Simulation summary

| formula | space group | functional | formation energy [eV per atom] |
|---|---|---|---|
| Hf1 S5 Se1 Sn2 | Cm, No. 8 | optB88-vdW | -0.84 |